Calculations on an O atom (bonded to 1 In and 2 Zn; 3.62 Å from the defect) at interstitial H (charge +1; as a hydroxyl; nearest metals Zn at 2.5 Å, Ga at 2.5 Å, In at 2.6 Å, Zn at 2.6 Å and In at 2.9 Å) in amorphous InGaZnO4 with r2SCAN meta-GGA (remark: such values missed their lab check; a learned potential made the glass; includes a lasting rearrangement of the glass) yield a C_Q(¹⁷O) of 6.25 MHz and an asymmetry η$_{Q}$ of the quadrupole coupling tensor of 0.65. With r2SCAN meta-GGA, we obtain for an O atom (bonded to 2 In and 2 Zn; 2.95 Å from the defect) at interstitial H (charge -1; as a hydroxyl; nearest metals Zn at 2.2 Å, In at 2.4 Å, Zn at 2.5 Å, In at 2.6 Å and Zn at 2.6 Å) in amorphous In-Zn-O with In:Zn = 1:3 (remark: such values missed their lab check; a learned potential made the glass; it may ionize in a larger cell; metals trap two of the electrons, and in HSE06 such forms are almost never as stable as charge +1; includes a lasting rearrangement of the glass) a C_Q(¹⁷O) of 1.77 MHz and an asymmetry η$_{Q}$ of the quadrupole coupling tensor of 0.56.